Simulation summary

Ba3HfIr2O9 [P63/mmc] by r2SCAN meta-GGA → 5p-projected electron count per Ba site in the occupied bands 5.9, occupied Ba 5p band center relative to the Fermi level -12.17 eV, 5d-projected electron count per Hf site in the occupied bands 1.8, occupied Hf 5d band center relative to the Fermi level -4.59 eV, 5d-projected electron count per Ir site in the occupied bands 6.6, occupied Ir 5d band center relative to the Fermi level -4.09 eV
CsNaPaCl6 [P-31c] by r²SCAN+rVV10 → 5p-projected electron count per Cs site in the occupied bands 6.0, occupied Cs 5p band centre relative to the VBM -8.65 eV, 6d-projected electron count per Pa site in the occupied bands 2.1, 5f-projected electron count per Pa site in the occupied bands 1.8, occupied Pa 5f band centre relative to the VBM -1.63 eV, 3p-projected electron count per Cl site in the occupied bands 5.4
RbNa6BiO6 [R-3m] by r2SCAN meta-GGA → 2p-projected electron count per O site in the occupied bands 5.2, occupied O 2p band centre relative to the VBM -0.96 eV
Sn4Pt3IrBa2 [P-4m2] by r2SCAN meta-GGA → 5p-projected electron count per Ba site in the occupied bands 6.0, occupied Ba 5p band center relative to the Fermi level -13.36 eV, 5d-projected electron count per Ir site in the occupied bands 8.3, occupied Ir 5d band center relative to the Fermi level -2.31 eV, 5d-projected electron count per Pt site in the occupied bands 9.1, occupied Pt 5d band center relative to the Fermi level -3.32 eV
Au2UI8 [P-1] by r²SCAN+rVV10 → 5d-projected electron count per Au site in the occupied bands 9.6, occupied Au 5d band center relative to the Fermi level -3.31 eV, 6d-projected electron count per U site in the occupied bands 2.7, 5f-projected electron count per U site in the occupied bands 2.9, occupied U 5f band center relative to the Fermi level -1.05 eV, 5p-projected electron count per I site in the occupied bands 5.1
YI3 [R-3] by r²SCAN+rVV10 → 4d-projected electron count per Y site in the occupied bands 1.8, 5p-projected electron count per I site in the occupied bands 5.3, occupied I 5p band centre relative to the VBM -1.41 eV
Sn3Mg2 [Imma] by r2SCAN meta-GGA → 5s-projected electron count per Sn site in the occupied bands 1.7, occupied Sn 5s band center relative to the Fermi level -7.13 eV, 5p-projected electron count per Sn site in the occupied bands 3.0, occupied Sn 5p band center relative to the Fermi level -2.91 eV
BaCu6Sn2 [P4/mmm] by r2SCAN meta-GGA → 5p-projected electron count per Ba site in the occupied bands 6.0, occupied Ba 5p band center relative to the Fermi level -13.56 eV, 3d-projected electron count per Cu site in the occupied bands 9.8, occupied Cu 3d band center relative to the Fermi level -2.91 eV, 5s-projected electron count per Sn site in the occupied bands 1.6, occupied Sn 5s band center relative to the Fermi level -7.45 eV
GeSF2 [Pnna] by r²SCAN+rVV10 → 2p-projected electron count per F site in the occupied bands 5.5, occupied F 2p band centre relative to the VBM -4.06 eV
Y2AgGe2 [C2/m] by r2SCAN meta-GGA → 4p-projected electron count per Ge site in the occupied bands 3.2, occupied Ge 4p band center relative to the Fermi level -2.89 eV
IrNi4Co4 [I4/mmm] by r2SCAN meta-GGA → 3d-projected electron count per Co site in the occupied bands 7.7, occupied Co 3d band center relative to the Fermi level -2.94 eV, 3d-projected electron count per Ni site in the occupied bands 8.8, occupied Ni 3d band center relative to the Fermi level -2.25 eV, 5d-projected electron count per Ir site in the occupied bands 8.1, occupied Ir 5d band center relative to the Fermi level -3.50 eV
C10H13NO5 [P-1] by r²SCAN+rVV10 → 2p-projected electron count per N site in the occupied bands 3.9, occupied N 2p band centre relative to the VBM -7.24 eV
C11H9CuN2O6P [P-1] by r²SCAN+rVV10 → 2p-projected electron count per C site in the occupied bands 2.6, occupied C 2p band centre relative to the VBM -5.46 eV, 3p-projected electron count per P site in the occupied bands 1.1, occupied P 3p band centre relative to the VBM -6.13 eV, 2p-projected electron count per O site in the occupied bands 4.9, occupied O 2p band centre relative to the VBM -3.70 eV
Pu2Ti2O7 [C2/m] by r²SCAN+U → 2p-projected electron count per O site in the occupied bands 4.8, occupied O 2p band centre relative to the VBM -4.24 eV
CrRbCs2H6 [Fm-3m] by r2SCAN meta-GGA → 5p-projected electron count per Cs site in the occupied bands 6.0, occupied Cs 5p band centre relative to the VBM -8.03 eV, 4p-projected electron count per Rb site in the occupied bands 6.0, occupied Rb 4p band centre relative to the VBM -11.08 eV, 3d-projected electron count per Cr site in the occupied bands 4.8, occupied Cr 3d band centre relative to the VBM -0.59 eV
BaCaNi3 [P3m1] by r²SCAN+rVV10 → 5p-projected electron count per Ba site in the occupied bands 6.0, occupied Ba 5p band center relative to the Fermi level -14.09 eV, 3d-projected electron count per Ni site in the occupied bands 9.0, occupied Ni 3d band center relative to the Fermi level -1.81 eV
ordered Sr0.5Ca0.5S [P4/nmm] by r²SCAN+rVV10 → 3p-projected electron count per S site in the occupied bands 5.5, occupied S 3p band centre relative to the VBM -1.25 eV
CuAg2AsO4 [P1] by r2SCAN meta-GGA → 4d-projected electron count per Ag site in the occupied bands 9.9, occupied Ag 4d band centre relative to the VBM -2.94 eV, 3d-projected electron count per Cu site in the occupied bands 9.6, occupied Cu 3d band centre relative to the VBM -1.18 eV, 4s-projected electron count per As site in the occupied bands 0.6, occupied As 4s band centre relative to the VBM -10.38 eV
CeBr2F [R3m] by r²SCAN+rVV10 → 5d-projected electron count per Ce site in the occupied bands 1.2, occupied Ce 5d band centre relative to the VBM -4.41 eV, 4f-projected electron count per Ce site in the occupied bands 1.2, occupied Ce 4f band centre relative to the VBM -0.29 eV, 4p-projected electron count per Br site in the occupied bands 5.3, occupied Br 4p band centre relative to the VBM -3.00 eV
C16H15NO4S [P-1] by r²SCAN+rVV10 → 2p-projected electron count per C site in the occupied bands 2.7, occupied C 2p band centre relative to the VBM -5.07 eV, 1s-projected electron count per H site in the occupied bands 0.6, occupied H 1s band centre relative to the VBM -5.88 eV, 2p-projected electron count per O site in the occupied bands 4.6, occupied O 2p band centre relative to the VBM -3.78 eV
CrAl4 [I4/m] by r2SCAN meta-GGA → 3d-projected electron count per Cr site in the occupied bands 5.3, occupied Cr 3d band center relative to the Fermi level -1.89 eV, 3p-projected electron count per Al site in the occupied bands 2.2, occupied Al 3p band center relative to the Fermi level -4.23 eV
CaGeBi [Cmcm] by r²SCAN+rVV10 → 4s-projected electron count per Ge site in the occupied bands 1.6, occupied Ge 4s band center relative to the Fermi level -8.35 eV, 4p-projected electron count per Ge site in the occupied bands 3.3, occupied Ge 4p band center relative to the Fermi level -2.70 eV, 6s-projected electron count per Bi site in the occupied bands 1.9, occupied Bi 6s band center relative to the Fermi level -10.96 eV
Co5Y12Sb [Immm] by r2SCAN meta-GGA → 4d-projected electron count per Y site in the occupied bands 2.1, occupied Y 4d band center relative to the Fermi level -1.55 eV, 3d-projected electron count per Co site in the occupied bands 7.9, occupied Co 3d band center relative to the Fermi level -1.89 eV, 5s-projected electron count per Sb site in the occupied bands 1.6, occupied Sb 5s band center relative to the Fermi level -9.85 eV
SiAs [R-3m] by r²SCAN+rVV10 → 3p-projected electron count per Si site in the occupied bands 2.6, 4s-projected electron count per As site in the occupied bands 1.6, occupied As 4s band centre relative to the VBM -11.18 eV, 4p-projected electron count per As site in the occupied bands 3.5, occupied As 4p band centre relative to the VBM -3.76 eV